compound & system & theory & remark & result \\
\hline
amorphous SiO2 surface with an OH density of 4.1 nm⁻² & reaction O-H* + HfCl4 → O-HfCl3* + HCl at a full inhibitor layer of (3-aminopropyl)triethoxysilane (bound by APTES + H* → SiC7H18NO2* + C2H6O; 1.4 per nm²), 1.45 nm² of surface per supercell & HSE06-D3(BJ)//r2SCAN+rVV10 & not checked against measurements; from a constrained structure, not a true saddle; one patch of a glass that a learned potential made; the products lie above the transition state; the slab has a lower form & transition-state energy (relative to the separated reactants) -0.82 eV; shift of the transition-state energy by the inhibitor (inhibited less uninhibited surface, each at its best site) -0.08 eV \\
pristine Ru(0001) & reaction [C4H9O3P]H* + HfCp(NMe2)3 → [C4H9O3P]Hf(C5H5)(NMe2)2* + HNMe2 (HfCp(NMe2)3 = (cyclopentadienyl)tris(dimethylamido)hafnium) at a full inhibitor layer of butylphosphonic acid (bound by BuPO3H2 → PC4H10O3* + ½ H2; 5.7 per nm²), less one molecule per cell,, 1.57 nm² of surface per supercell & optB88-vdW//r2SCAN+rVV10 & not checked against measurements; an unconfirmed saddle; the reference layer relaxed to a lower form & transition-state energy (relative to the separated reactants) 1.37 eV; activation barrier (from the adsorbed state) 2.23 eV \\
amorphous Si3N4 with 4.3 NH2 and 4.3 NH per 100 Å² of surface & reaction [C2H3O2]* + Ti(NMe2)4 → NMe2* + [C2H3O2]Ti(NMe2)3 (Ti(NMe2)4 = tetrakis(dimethylamido)titanium) at a full inhibitor layer of acetic acid (bound by AcOH + NH2* → C2H3O2* + NH3; 4.3 per nm²), less one molecule per cell,, 1.16 nm² of surface per supercell & rev-vdW-DF2//r2SCAN+rVV10 & not checked against measurements; its edge-sharing tetrahedra may be unusually reactive; one patch of a glass that a learned potential made; the slab has a lower form & transition-state energy (relative to the separated reactants) 2.19 eV; activation barrier (from the adsorbed state) 2.89 eV; reaction energy (from the separated reactants to the adsorbed products) -1.10 eV; reaction energy (from the separated reactants to the separated products) -0.72 eV \\
amorphous Al2O3 surface with an OH density of 7.2 nm⁻² & reaction Si3H8 → SiH(SiH3)2* + H*, 1.11 nm² of surface per supercell & rev-vdW-DF2//r2SCAN+rVV10 & r2SCAN+rVV10 missed its lab check on barriers; a higher saddle may lie on the way; one patch of a glass that a learned potential made; the slab has a lower form & transition-state energy (relative to the separated reactants) 0.71 eV \\
amorphous HfO2 surface with an OH density of 6.7 nm⁻² & reaction [C5H13O2Si]* + Hf(MeCp)2Me(OMe) → Me* + [C5H13O2Si]Hf(MeCp)2(OMe)* (Hf(MeCp)2Me(OMe) = methoxo(methyl)bis(methylcyclopentadienyl)hafnium) at a full inhibitor layer of trimethoxy(propyl)silane (bound by Si(nPr)(OMe)3 + H* → SiC5H13O2* + CH4O; 2.5 per nm²), 1.19 nm² of surface per supercell & optB88-vdW//r2SCAN+rVV10 & not checked against measurements; from a constrained structure, not a true saddle; one patch of a glass that a learned potential made & transition-state energy (relative to the separated reactants) 2.30 eV; activation barrier (from the adsorbed state) 3.39 eV \\
pristine W(110) & reaction MoCl5 → MoCl4* + Cl* at a full inhibitor layer of thiophene (bound by thiophene → C4H4S*; 2.7 per nm²), less one molecule per cell,, 1.48 nm² of surface per supercell & optB88-vdW//r2SCAN+rVV10 & not checked against measurements & transition-state energy (relative to the separated reactants) -3.96 eV; activation barrier (from the adsorbed state) 0.07 eV; shift of the transition-state energy by the inhibitor (inhibited less uninhibited surface, each at its best site) 2.04 eV; reaction energy (from the separated reactants to the adsorbed products) -5.11 eV \\
pristine (100) surface of TiN & reaction Hf(NMe2)4 → C8H23HfN4* + H* (by C-H scission, on the surface's metal atoms; Hf(NMe2)4 = tetrakis(dimethylamido)hafnium) at a full inhibitor layer of butanal (bound by butanal → C4H7O* + ½ H2; 5.6 per nm²), less one molecule per cell,, 1.78 nm² of surface per supercell & r2SCAN+rVV10 & not checked against measurements; a higher saddle may lie on the way; an unconfirmed saddle & transition-state energy (relative to the separated reactants) 1.57 eV; activation barrier (from the adsorbed state) 2.41 eV; shift of the transition-state energy by the inhibitor (inhibited less uninhibited surface, each at its best site) 3.64 eV \\
pristine Mo(110) & reaction MoCl5 → MoCl4* + Cl* at a full inhibitor layer of trichloro(propyl)silane (bound by Si(nPr)Cl3 → SiC3H7* + 3 Cl*; 2.0 per nm²), less one molecule per cell,, 1.54 nm² of surface per supercell & optB88-vdW//r2SCAN+rVV10 & not checked against measurements; an unconfirmed saddle; the inhibitors move aside, over an unknown barrier; the reference layer relaxed to a lower form & transition-state energy (relative to the separated reactants) -4.54 eV; activation barrier (from the adsorbed state) 0.28 eV \\